{"compound": "monoclinic SnGeSe2", "space_group": "P2_1/m, No. 11", "method": "rev-vdW-DF2", "volume [Å³/atom]": 25}
{"compound": "BaTe2O6", "space_group": "Cmcm", "method": "DFT-PBEsol", "volume [Å³/atom]": 15}
{"compound": "Pd3PtS4", "space_group": "Fmmm", "method": "r2SCAN+rVV10", "volume [Å³/atom]": 19}
{"compound": "AlGaB3N2P3", "space_group": "Cm", "method": "DFT-PBEsol", "volume [Å³/atom]": 12}